First-principles data

r2SCAN+rVV10 predicts that a neutral Bi monovacancy in monoclinic CuSnBiSe3 (P21/m, No. 11) (24 atoms/cell) has a calculated gap between filled and empty levels of 0.000 eV.
HSE06+D3(BJ) gives a neutral S monovacancy (6-fold site) in rhombohedral Bi2Sb2S3 (R-3m, No. 166) (28 atoms/cell) a calculated gap between filled and empty levels of 0.044 eV.
DFT-HSE06 gives Mg substituting for W in tetragonal WO3 (P4/ncc) (1 in 8) a calculated gap between filled and empty levels of 0.000 eV and a largest spin moment on one atom of 1.083 μB.
DFT-PBEsol gives P substituting for As in In2Ga5As2Sb5 (Imm2) (1 in 4) a calculated gap between filled and empty levels of 0.000 eV.
DD-RSH-CAM predicts that a neutral P monovacancy (site 5 of 7) in triclinic Ga6Al2P7Sb (P1, No. 1) (32 atoms/cell) (remark: doubtful: the run may have ended in a false, metastable or unconverged electronic or spin state) has a calculated gap between filled and empty levels of 0.000 eV, a net spin moment of the cell of 0.500 μB and a largest spin moment on one atom of 0.087 μB.
DFT-HSE06 gives Ni substituting for Ga in InGa2AlSb4 (P-42m) (1 in 8) a calculated gap between filled and empty levels of 0.000 eV.
DFT-r2SCAN gives a neutral Ge monovacancy (site 1 of 2) in orthorhombic Si4Ge3Sn (Pmm2, No. 25) (32 atoms/cell) a calculated gap between filled and empty levels of 0.000 eV.
DFT-PBEsol gives a neutral Bi monovacancy (next to 5 Cs, 3 K and 3 Rb) in trigonal Cs3RbK2Bi2 (P3m1, No. 156) (32 atoms/cell) a calculated gap between filled and empty levels of 0.000 eV.
DFT (LDA) predicts that a Zn dopant on an In site (next to 3 P and 1 Sb) in trigonal In4P2AsSb (P3m1, No. 156) (substituted fraction x = 1/16) has a calculated gap between filled and empty levels of 0.000 eV.
DFT (LDA) gives a neutral Br monovacancy in tetragonal Cs2TeCl4Br2 (I4/mmm, No. 139) (36 atoms/cell) a calculated gap between filled and empty levels of 0.492 eV.
DFT-HSE06 predicts that a neutral Te monovacancy (site 4 of 4) in tetragonal Pb8Se3Te5 (P-4m2, No. 115) (32 atoms/cell) has a calculated gap between filled and empty levels of 0.000 eV.
DFT-HSE06 predicts that triclinic In7As6Sb (P1, No. 1) has a calculated gap between filled and empty levels of 0.171 eV.
DFT (LDA) gives an Ag dopant on a Ga site in zinc blende gallium antimonide (doped with 12.5% silver) a calculated gap between filled and empty levels of 0.000 eV.
DFT-r2SCAN gives monoclinic HfZrTiPd4As4 (Pm, No. 6) a calculated gap between filled and empty levels of 0.000 eV.
HSEsol predicts that chalcopyrite CdSnAs2 (I-42d) has a calculated gap between filled and empty levels of 0.095 eV.
DFT-PBEsol gives a Si dopant on a Ga site (4-fold site) in inverse spinel copper(II) gallate (Imma, No. 74) (substituted fraction x = 1/8) a calculated gap between filled and empty levels of 0.000 eV.
DFT-r2SCAN predicts that an Y dopant on a Ru site in FeSi-type ruthenium monosilicide (substituted fraction x = 1/16) has a calculated gap between filled and empty levels of 0.000 eV.
SCAN+rVV10 predicts that a Zr dopant on a Hf site (14-fold site) in Ti2Ni-type Hf2Pt (substituted fraction x = 1/16) has a calculated gap between filled and empty levels of 0.000 eV.
DFT-HSE06 gives La2YNi (Pnma) a calculated gap between filled and empty levels of 0.000 eV.
DFT (LDA) gives an As dopant on a S site in stannite BeCu2SnS4 (substituted fraction x = 1/16) a calculated gap between filled and empty levels of 0.000 eV.
HISS predicts that a neutral Ga vacancy (site 6 of 7) in Ga7P2As2Sb3 (Cm) (42-atom cell) has a calculated gap between filled and empty levels of 0.000 eV.
rev-vdW-DF2 predicts that an I dopant on a Se site (site 2 of 5) in trigonal Sn4S3Se5 (P3m1, No. 156) (substituted fraction x = 1/15) has a calculated gap between filled and empty levels of 0.000 eV.
DFT-r2SCAN gives a B dopant on a C site in orthorhombic GeSiCSn (I212121, No. 24) (substituted fraction x = 1/8) a calculated gap between filled and empty levels of 0.000 eV.
DFT-HSE06 predicts that triclinic K3Cd3OCl8 (P1, No. 1) (large pair separation) has a calculated gap between filled and empty levels of 2.942 eV, a net spin moment of the cell of 2 μB and a largest spin moment on one atom of 0.863 μB.
DFT-r2SCAN predicts that a Ga dopant on an In site (site 1 of 6) in monoclinic In3P2Sb (Cm, No. 8) (substituted fraction x = 1/18) has a calculated gap between filled and empty levels of 0.000 eV.
DFT-PBEsol gives a P dopant on a Sb site (site 6 of 7) in trigonal In2Al6AsSb7 (P3m1, No. 156) (substituted fraction x = 1/28) a calculated gap between filled and empty levels of 0.047 eV.
B3PW91 gives a neutral S monovacancy (site 5 of 5) in monoclinic Sn2Pt2S5Se3 (Pm, No. 6) (24 atoms/cell) a calculated gap between filled and empty levels of 0.966 eV.
DD-r2SCANH gives a neutral interstitial H atom in rhombohedral NaAg2AlF6 (R-3, No. 148) (30 atoms/cell) a calculated gap between filled and empty levels of 4.103 eV, a net spin moment of the cell of 1 μB and a largest spin moment on one atom of 0.212 μB.
DFT (LDA) predicts that a neutral As vacancy (site 3 of 8) in GaAl3As4 (Cm) (32-atom cell) has a calculated gap between filled and empty levels of 0.000 eV.
DFT-PBEsol predicts that an Al dopant on a Zn site (next to 2 Se and 2 Te) in triclinic HgZnSeTe (P1, No. 1) (substituted fraction x = 1/8) has a calculated gap between filled and empty levels of 0.000 eV.
DFT-HSE06 gives a neutral As monovacancy (site 7 of 8) in rhombohedral In7AlAs8 (R3m, No. 160) (48 atoms/cell) a calculated gap between filled and empty levels of 0.000 eV and a largest spin moment on one atom of 0.097 μB.
AM05 predicts that chalcopyrite CdGeAs2 (I-42d) has a calculated gap between filled and empty levels of 0.192 eV.